1. ScInN2 (space group P3m1, no. 156), uniaxial strain ∥ [1-100]: -1.5%: DFT-HSE06 calculated smallest direct gap 2.394 eV